Calculated properties

r²SCAN+D3(BJ) run on 3R-NbS2 (R3m), shear strain of +4.5% between the [11-20] and [0001] directions finished: theoretical electronic band gap = 0.0 eV [expt.: unstrained NbS2 (phase not stated): band gap = 0 eV (a metal, no gap)]